Formula  Case  Method  Remark  Internuclear distance of the oxygen-silicon bond [Å]  Surface–adsorbate O–Zn bond length [Å]
amorphous SiO2 with 4.1 OH per nm²  surface O atom (bonded to Si, and to Zn of the adsorbate; 0.4 Å below the adsorbate-free surface's top heavy atom; one of 2 alike) beside the adsorbed product of the step O-H* + O-Zn(OH)* → (O)2Zn* + H2O (earlier: ZnMe2 binds at O-H and loses Me as CH4, then H2O replaces the grafted group's Me with OH, releasing CH4), coverage 0.69 per nm²  r2SCAN+rVV10  one small patch, and a learned potential made the glass; the surface is metastable, as it has a lower form; the product may have lower forms  1.60  1.82